{"formula": "AlCuNiIr", "case": "slab cut parallel to the (110) plane, thickness ≈ 8 Å, Pt substituted for the outermost Al", "xc": "optB86b-vdW", "work function Φ [eV]": 5.41}
{"formula": "cubic AuSn", "sg": "Pm-3m", "case": "(110) face, 9.9 Å thick film", "xc": "DFT-PBEsol", "work function Φ [eV]": 4.36}
{"formula": "Ti4WRu3", "sg": "P4/mmm", "case": "(110) surface, 6.5 Å film", "xc": "DFT-PBEsol", "work function Φ [eV]": 4.68}
{"formula": "Ni3Si", "sg": "I4/mmm", "case": "(100) surface, 8.7 Å film", "xc": "HSE03", "work function Φ [eV]": 4.67}
{"formula": "Ba3Ga4Si2", "sg": "C2/m", "case": "(110) surface, 16.2 Å film", "xc": "DFT (LDA)", "work function Φ [eV]": 3.27}
{"formula": "trigonal InNbHfC", "sg": "P-3m1", "case": "(11-20) face, 8.1 Å thick film", "xc": "DFT-HSE06", "work function Φ [eV]": 3.40}
{"formula": "Pd5Ag", "sg": "P4/mmm", "case": "(101) surface, 10.7 Å film", "xc": "r²SCAN+SOC", "work function Φ [eV]": 4.77}
{"formula": "orthorhombic Cu6Au5Mn", "sg": "Immm", "case": "(001) face, 5.9 Å thick film", "xc": "DFT-PBEsol", "work function Φ [eV]": 5.01}